Calculated properties

CI2La2 (space group P-3m1) was studied in r²SCAN+D3(BJ), where its formation energy equals -1.3 eV/atom.
Ba2O6SnTa (space group P4/mmm) was studied in LAK (remark: doubtful: it includes the strain energy of another functional's geometry), where its formation energy equals -2.9 eV/atom.
Within r²SCAN+D3(BJ), C16H14IN3Te2 (space group P1) is found to have a formation energy of 0.1 eV/atom.
Co3Ge (space group P63/mmc) was studied in MS-PBEl (remark: doubtful: it includes the strain energy of another functional's geometry), where its formation energy equals -0.1 eV/atom.
Within SevenNet-0 (machine-learned potential), KRb3I4 (space group Cmmm) is found to have a formation energy of -1.6 eV/atom.
NO2TiY (space group I212121) was studied in MS2 (remark: doubtful: it includes the strain energy of another functional's geometry), where its formation energy equals -2.8 eV/atom.
Within r²SCAN+rVV10, Pb7S5Se2 (space group C2/m) (remark: doubtful: it includes the strain energy of another functional's geometry) is found to have a formation energy of -0.7 eV/atom.
Within DFT-HSE06, TaAg (space group P4/nmm) (remark: doubtful: it includes the strain energy of another functional's geometry) is found to have a formation energy of 0.3 eV/atom.
Within DFT-r2SCAN, La2Ni4GaSi3 (space group P-4m2) is found to have a formation energy of -0.7 eV/atom.
I4PbRb2 (space group C2/m) was studied in DFT-HSE06, where its formation energy equals -1.3 eV/atom.
KSbTe2 (space group R3m) was studied in WC (remark: doubtful: it includes the strain energy of another functional's geometry), where its formation energy equals -0.5 eV/atom.
Within DFT-HSE06, Cd2Mg2SSe2Te (space group Amm2) (remark: doubtful: it includes the strain energy of another functional's geometry) is found to have a formation energy of -1.0 eV/atom.